{"compound": "second TS in the aqueous In-O bond-breaking reaction between H3PO4 and the In(OH)F(H2O)-OIn(OH)2(H2O) cluster model of In2O3", "system": "3 further explicit waters, etchant at 1 mol/L, a path on which the metal first binds the new group; at this point: In-O breaks", "method": "B3LYP-D4/C-PCM", "magnitude of the imaginary vibrational frequency [cm-1]": 88}
{"compound": "gas-phase Al(C2H5)3 + CF3 → Al(C2H4)(C2H5)2 + CHF3 abstraction transition state", "system": "reaction path with 2S+1 = 2", "method": "ωB97X-D3(BJ)", "magnitude of the imaginary vibrational frequency [cm-1]": 1167, "r_Al–F (extra reactant–reactant bond) [angstrom]": 2.26, "Al-F MBO (additional reactant–reactant bond)": 0.17, "Hirshfeld fragment charge (first reactant) [e]": -0.06, "excess of spin-up over spin-down electrons on the first reactant's atoms": 0.47}
{"compound": "transition state of the gas-phase protolysis InCp + N2H4 → In(NH2NH) + CpH", "system": "singlet PES", "method": "ωB97X-D3(BJ)", "magnitude of the imaginary vibrational frequency [cm-1]": 816, "Hirshfeld fragment charge (first reactant) [e]": 0.08}
{"compound": "transition state of the gas-phase abstraction Cu(P(CH3)3)Cp + NH2 → Cu(P(CH2)(CH3)2)Cp + NH3", "system": "reaction path with 2S+1 = 2", "method": "ωB97X-D3(BJ)", "magnitude of the imaginary vibrational frequency [cm-1]": 1095, "r_Cu–N (extra reactant–reactant bond) [angstrom]": 1.99, "Cu-N MBO (additional reactant–reactant bond)": 0.61, "Hirshfeld fragment charge (first reactant) [e]": 0.12, "excess of spin-up over spin-down electrons on the first reactant's atoms": 0.89}
{"compound": "the transition state of the gas-phase abstraction Ni(dmap)2 + CH3 → Ni(CH3N(CH3)CH2C(CH3)O)(dmap) + CH4", "system": "doublet path; dmap: 1-dimethylamino-2-propoxide", "method": "ωB97X-D3(BJ)", "magnitude of the imaginary vibrational frequency [cm-1]": 1072, "Hirshfeld fragment charge (first reactant) [e]": 0.06, "excess of spin-up over spin-down electrons on the first reactant's atoms": 0.40}